Calculated properties

Calculations on the gas-phase dissociative ionization e⁻ + ZnCl(hmds) → Zn(hmds) + Cl⁺ + 2 e⁻ (hmds: bis(trimethylsilyl)amido) with ωB97M-V//ωB97X-D3(BJ) (remark: not checked against measurements) yield a thermochemical threshold Eth(0 K) of 17.63 eV.
Calculations on H⁻ production by DEA to gas-phase C₆HF₅ with C₆F₅ as the neutral fragment (parent molecule: pentafluorobenzene) with ωB97M-V//ωB97X-D3(BJ) (remark: not checked against measurements) yield a thermochemical threshold Eth(0 K) of 4.34 eV.
With CCSD(T)//ωB97X-D3(BJ), we obtain for Cl⁻ production by DEA to gas-phase VCl₂ with VCl as the neutral fragment (remark: not checked against measurements) a thermochemical threshold Eth(0 K) of 1.46 eV.
Calculations on the gas-phase dissociative ionization e⁻ + ZrH3Cl → ZrH2Cl⁺ + H + 2 e⁻ with PBE0-D3(BJ)//ωB97X-D3(BJ) (remark: not checked against measurements) yield a thermochemical threshold Eth(0 K) of 10.40 eV.
Calculations on the gas-phase dissociative ionization e⁻ + Ge(CH2tBu)Cl3 → GeCl3 + CH2tBu⁺ (rearranged) + 2 e⁻ with PBE0-D3(BJ)//ωB97X-D3(BJ) (remark: not checked against measurements) yield a thermochemical threshold Eth(0 K) of 9.58 eV.
With B2GP-PLYP-D3(BJ)//ωB97X-D3(BJ), we obtain for the gas-phase dissociative ionization e⁻ + SnCl2(OtBu) → SnCl2⁺ + OtBu + 2 e⁻ (remark: not checked against measurements) a thermochemical threshold Eth(0 K) of 11.43 eV.
Calculations on the gas-phase ion-pair formation e⁻ + Nb(NtBu)(NEt2) → Nb(NtBu)⁻ + NEt2⁺ (rearranged) + e⁻ with r²SCAN-D4//ωB97X-D3(BJ) (remark: not checked against measurements; a ground state's spin is unsure) yield a thermochemical threshold Eth(0 K) of 7.73 eV.
Calculations on the gas-phase dissociative ionization e⁻ + TiCl2(NMe2)2 → TiCl2(NMe2) + NMe2⁺ + 2 e⁻ with r²SCAN-D4//ωB97X-D3(BJ) (remark: not checked against measurements; a ground state's spin is unsure; the ion is taken intact, though it has a lower isomer) yield a thermochemical threshold Eth(0 K) of 11.81 eV.
With PBE0-D3(BJ)//ωB97X-D3(BJ), we obtain for the gas-phase dissociative electron attachment e⁻ + SnH2(NMe3) → SnH2⁻ + NMe3 (remark: not checked against measurements) a thermochemical threshold Eth(0 K) of -0.20 eV.
With ωB97M-V//ωB97X-D3(BJ), we obtain for the gas-phase dissociative electron attachment e⁻ + MgCl(OMe) → Mg(OMe)⁻ + Cl (remark: not checked against measurements) a thermochemical threshold Eth(0 K) of 3.62 eV.
Calculations on the gas-phase ion-pair formation e⁻ + GaMe2(CH2tBu) → GaMe2⁻ + CH2tBu⁺ (rearranged) + e⁻ with ωB97M-V//ωB97X-D3(BJ) (remark: not checked against measurements) yield a thermochemical threshold Eth(0 K) of 8.52 eV.
With ωB97M-V//ωB97X-D3(BJ), we obtain for dissociative electron attachment to gas-phase GaF₂(OH) yielding GaF(OH)⁻ + F (remark: not checked against measurements) a thermochemical threshold Eth(0 K) of 2.65 eV.